DFT results

[DFT-PBEsol] HfGe2 (Cmcm, #63): electronic DOS in a window of about ±0.2 eV centered on the Fermi energy = 0.266 states/eV per atom
[WC] CoFe (001) (Cmme, #67), 7.9-Å-thick slab: electronic DOS in a window of about ±0.2 eV centered on the Fermi energy = 1.297 states/eV per atom, spin polarization around the Fermi energy = -73.78 %, maximum site-projected spin moment = 2.695 μ_B